The band of the Hf-O stretch of OH bonded to Hf (mixed with the motion of the slab's own bonds; the highest in wavenumber of 3 such; one mode per cell) at the reacting site before the step Hf-O-H* + HfCl4 → Hf-O-HfCl3* + HCl (earlier: HfCl4 binds at O-H and loses Cl as HCl, then H2O replaces the grafted group's Cl with OH, releasing HCl (three times)) on alpha-cristobalite SiO2 (101) surface carrying 4.9 × 10¹⁴ single silanols/cm² (cell area 1.6 nm²) was studied in r2SCAN+rVV10 (remark: such values missed their lab check in r2SCAN+rVV10; less sure, as it couples to atoms that were held), where its harmonic vibrational frequency equals 701 1/cm and its harmonic vibrational frequency upon H-to-D isotopic substitution equals 682 1/cm.
The band of the umbrella of SiH3 bonded to Ge (one mode per cell) at the reacting site after the step SiH4(g) → SiH3* + H* (at two bonded surface atoms (bare Ge and bare Ge)) on Si(110) with adsorbed H covering the rest of the surface (cell area 1.3 nm²) was studied in rev-vdW-DF2 (remark: the product may have lower forms), where its harmonic vibrational frequency equals 831 1/cm.
Within PBEsol at r2SCAN's lattice, a pair made of a hydrogen interstitial and germanium substituting for aluminum (H(i)–Ge(Al)) in α-alumina (charge -2, C3 symmetry, local vibrational mode: the highest of 2, mainly a stretch of Ge-H) (remark: rough, as the stretch pulls hard on its neighbours) is found to have a harmonic frequency of 2335 1/cm.
Within rev-vdW-DF2, the band of the scissor of NH2 bonded to Si (one mode per cell) at the reacting site after the step N-H* + SiMe3Cl → N-SiMe2Cl* + CH4 on β-Si3N4(0001) (NH2: 6.0 nm⁻², NH: 6.0 nm⁻²) (cell area 1.5 nm²) (remark: such values missed their lab check in r2SCAN+rVV10; the product may have lower forms) is found to have a harmonic vibrational frequency of 1491 1/cm.
A pair made of a hydrogen interstitial and carbon substituting for oxygen (H(i)–C(O)) in monoclinic hafnium oxide (charge +3, at a 3-fold site of O, C1 symmetry, local vibrational mode: the 2nd highest of 5, a bend or wag of H across its bond to C) was studied in DFT-r2SCAN, where its harmonic frequency equals 1292 1/cm, its harmonic frequency with ¹³C substituted for ¹²C at the defect C atom equals 1291 1/cm and its harmonic LVM frequency with one ¹⁶O located 1.43 Å from the defect C replaced by ¹⁸O equals 1290 1/cm.
Within ωB97X-D3(BJ), gaseous TaH3⁺ (doublet, cation of: tantalum trihydride) is found to have a harmonic normal-mode frequency no. 1 of 6 counted from the lowest of 488 1/cm, a harmonic normal-mode frequency no. 2 of 6 counted from the lowest of 738 1/cm, a harmonic normal-mode frequency no. 3 of 6 counted from the lowest of 740 1/cm, a harmonic normal-mode frequency no. 4 of 6 counted from the lowest of 2027 1/cm, a harmonic normal-mode frequency no. 5 of 6 counted from the lowest of 2027 1/cm and a harmonic normal-mode frequency no. 6 of 6 counted from the lowest of 2041 1/cm.